{"formula": "(101̄0)-oriented AcOH surface", "sg": "R3̄m", "case": "4.8 Å thick", "xc": "HISS", "calculated band gap Eg [eV]": 2.73}